Computed values

When the (100) surface of IrRh2Sn [I4/mmm] (4.0 Å film) is calculated with DFT (r2SCAN), the electronic DOS in a window of about ±0.2 eV centered on the Fermi energy is 1.060 states/eV per atom.

When the (11-20) surface of WSi3C4 [P3m1] (4.7 Å film) is calculated with DFT (PBE), the mean NN distance is 1.838 Å, the vertical distance between the film's topmost and bottommost nuclei is 3.280 Å and the minimum interatomic distance is 1.772 Å.